{"formula": "Ni4 Zn1", "sg": "R-3m", "case": "[0001] axis strained uniaxially by -2.4%", "xc": "PBE", "net spin moment [μB per atom]": 0.33}